DFT results

Cu2O(100) with 5.6 bridging OH per 100 Å² (model for the native oxide on copper), reaction Hf(NMe2)4 → Hf(NMe2)3* + NMe2* (Hf(NMe2)4 = tetrakis(dimethylamido)hafnium) at a full inhibitor layer of ethanol (bound by EtOH + OH* → C2H5O* + H2O; 5.6 per nm²), less one molecule per cell,, 1.43 nm² cell, gas at 10 Pa by transition-state theory on HSE06-D3(BJ)//r2SCAN+rVV10 (remark: not checked against measurements; an unconfirmed saddle; other bonds change too; the product can fall back, so it assumes a further step that takes 1 s; with estimated vibrations) → log10 of the net rate per site in s⁻¹, ignoring competing reactions (150 °C) -29.5, log10 of the net rate per site in s⁻¹, ignoring competing reactions (250 °C) -27.6, log10 of the net rate per site in s⁻¹, ignoring competing reactions (350 °C) -26.3
amorphous SiO2 with a methylated surface, used as a model of SiOCH, having 2.8 Si-CH3 and 1.4 OH per square nanometer, reaction O-H* + Ru(EtCp)(NC4H4) → O-Ru(EtCp)* + pyrrole (Ru(EtCp)(NC4H4) = (ethylcyclopentadienyl)(pyrrolyl)ruthenium) at a full inhibitor layer of acetic acid (bound by AcOH + OH* → C2H3O2* + H2O; 0.7 per nm²), 1.45 nm² cell, gas at 10 Pa by transition-state theory on rev-vdW-DF2//r2SCAN+rVV10 (remark: not checked against measurements; no saddle was found; one patch of a glass that a learned potential made; the products lie above the transition state; the slab may have a lower form; with estimated vibrations) → log10 of the net rate per site in s⁻¹, ignoring competing reactions (150 °C) -14.0, log10 of the net rate per site in s⁻¹, ignoring competing reactions (250 °C) -10.7, log10 of the net rate per site in s⁻¹, ignoring competing reactions (350 °C) -8.5
bare molybdenum(110), reaction [C6H5N]H* + Mo(NMe2)4 → [C6H5N]Mo(NMe2)3* + HNMe2 (Mo(NMe2)4 = tetrakis(dimethylamido)molybdenum) at a full inhibitor layer of aniline (bound by aniline → C6H6N* + ½ H2; 2.6 per nm²), less one molecule per cell,, 1.54 nm² cell, gas at 10 Pa by transition-state theory on optB88-vdW//r2SCAN+rVV10 (remark: not checked against measurements; an unconfirmed saddle; its electronic state is in doubt; with estimated vibrations) → log10 of the net rate per site in s⁻¹, ignoring competing reactions (150 °C) 3.9, log10 of the net rate per site in s⁻¹, ignoring competing reactions (250 °C) 2.3, log10 of the net rate per site in s⁻¹, ignoring competing reactions (350 °C) 1.1
bare Ru(0001), reaction [C2H5O]* + Hf(NMe2)4 → NMe2* + [C2H5O]Hf(NMe2)3 (Hf(NMe2)4 = tetrakis(dimethylamido)hafnium) at a full inhibitor layer of ethanol (bound by EtOH → C2H5O* + ½ H2; 5.7 per nm²), 1.57 nm² cell, gas at 10 Pa by transition-state theory on r2SCAN+rVV10 (remark: not checked against measurements; from a constrained structure, not a true saddle; the separated products may be too high; the top may be a constrained point on the way into the layer; with estimated vibrations) → log10 of the net rate per site in s⁻¹, ignoring competing reactions (150 °C) -19.9, log10 of the net rate per site in s⁻¹, ignoring competing reactions (250 °C) -17.3, log10 of the net rate per site in s⁻¹, ignoring competing reactions (350 °C) -15.5